Simulation summary

formula  symmetry  method  remark  ΔH_mix relative to YSc₃N₄ (Cmmm) and YAl₃N₄ (Cmmm) [meV per atom]
YSc₂AlN₄  Cmmm  PBEsol  doubtful: it includes the strain energy of another functional's geometry  20.87